Compound, System, Method, Remark, Result
SiO2 on Si0.75Ge0.25(001) strained to Si, O atom (bonded to 1 Si at 1.53 Å; 0.0 Å from the defect's centre; 5.4 Å into the amorphous SiO2 from the interface) at an O dangling bond (backed by one Si) (charge -1; 5.5 Å into the amorphous SiO2 from the interface) in a stack, PBEsol ΔSCF on HSE06 geometries, atoms' shifts narrowly missed their lab check; one small model of the interface; the alloy is an ordered stand-in, defect-induced shift in the O 1s binding energy of the same atom -4.96 eV; initial-state O 1s binding energy shift relative to the same atom in the defect-free structure -4.05 eV; final-state (screening) contribution to the O 1s binding energy shift relative to the same atom in the defect-free structure -0.91 eV
gas-phase dissociation ScCl2(OEt) → ScCl2 + OEt, -, B2GP-PLYP-D3(BJ)//ωB97X-D3(BJ), not checked against measurements; a structure keeps a stray imaginary mode, 0 K bond dissociation energy 5.31 eV
gaseous HfCp2(OH)2, -, PBE0-D3(BJ), -, "shortest Hf-C bond in the coordination sphere of the central atom 2.516 angstrom; maximum centre–ligand Hf–C bond distance 2.543 angstrom; d(Hf-O), centre to ligand 1.981 angstrom; IAO charge on the central Hf 1.46 e; net atomic charge of the central hafnium atom by Bader partitioning 2.42 e"
"reactant-side complex (Si(OCH₃)₃(CH₂CH₂CH₃) + Si(O)(OSiH₃)₃ → Si(OCH₃)₃(CHCH₂CH₃) + Si(OH)(OSiH₃)₃, gas phase)", "doublet; second reactant: a molecular model of a non-bridging oxygen, which is an Si-O radical; surface modeled: silica", ωB97M-V//ωB97X-D3(BJ), not checked against measurements, ΔH(298 K) relative to separated reactants -48.1 kJ mol⁻¹